Computed values

| Crystal | Space group | System | Theory | Remark | Result |
|---|---|---|---|---|---|
| BaAg$_2$Al | P6$_3$/mmc | - | PBEsol | - | electronic DOS in a window of about ±0.4 eV centered on the Fermi energy 0.560 states/eV per atom |
| RuNi$_5$ | Pmmn | (001) facet, 10.0-Å-thick slab | HISS | - | work function φ 4.14 eV |
| Sr$_5$IrSnN$_2$ | P4/mmm | - | PBEsol | not the ground state | electronic DOS in a window of about ±0.4 eV centered on the Fermi energy 0.622 states/eV per atom; spin polarisation near the Fermi level -2.04 %; highest spin moment of any atom 0.618 Bohr magnetons |
| Rb₂InBiI₆ | R3, #146 | - | HSE06 | - | E$_{form}$ -1.05 eV/atom |
| RuNi2Cu2 | R-3m | (11-20) surface, 6.4 Å film | rMS-RPBEl | - | net magnetization 0.25 μ_B/atom |
| ZrTa3C4 | Pmmm | Sc substituting for Zr, 1 in 4 | r2SCAN | - | ΔE$_{sub}$ -0.22 eV |
| TiPd2Zn3 | P4mm | - | MACE-MPA-0 (machine-learned potential) | - | elastic stiffness constant C$_{11}$ 107.6 GPa; elastic stiffness constant C$_{12}$ 116.0 GPa; elastic stiffness constant C$_{13}$ 93.68 GPa; elastic stiffness constant C$_{33}$ 146.7 GPa; elastic stiffness constant C$_{44}$ 59.34 GPa |
| Zn4SSeTe2 | I-42m | - | HSE06 | - | hole eff. mass (directional harmonic avg.) 0.281 m0 |
| Sr$_2$CuGe$_2$O$_7$ | P$\bar{4}$2$_1$m | (100) facet, 12.4-Å-thick slab | r2SCAN | - | net magnetization 0.08 μ_B/atom |
| CeCoSi$_2$ | Cmcm | aluminum at the silicon position (Al$_{Si}$) (3-fold site), 1 out of 16 | HSE06 | doubtful: it includes the strain energy of another functional's geometry | ΔE$_{sub}$ 0.88 eV |
| Np$_2$NSb | R$\bar{3}$m | (11$\bar{2}$0) facet, 8.3-Å-thick slab | MACE-MPA-0 (machine-learned potential) | - | surface formation energy 1.01 J m⁻² |
| KNaPb$_2$Br$_6$ | R3 | neutral lead vacancy (V$_{Pb}$) (site 2 of 2), 30-atom host supercell, chemical potentials taken from the elemental phases | SevenNet-l3i5 (machine-learned potential) | - | formation energy 2.43 eV |